We ran transition-state theory on ωB97M-V//r²SCAN+rVV10 on the reaction O-H* + HfCpCl3 → O-HfCl3* + CpH (HfCpCl3 = trichloro(cyclopentadienyl)hafnium) at a full inhibitor layer of aniline (bound by aniline + OH* → C6H6N* + H2O; 4.2 per nm²) on amorphous HfO₂ with 6.7 OH/nm² (at a gas pressure of 10 Pa, in a 1.19 nm² simulation cell) (remark: not checked against measurements; a surface atom is drawn up, over an unknown barrier; from a constrained structure, not a true saddle; one patch of a glass that a learned potential made; the inhibitors move aside, over an unknown barrier; with estimated vibrations) and found that its log10 of the rate constant of the reaction from the adsorbed state in s⁻¹ (250 °C) is -26.2.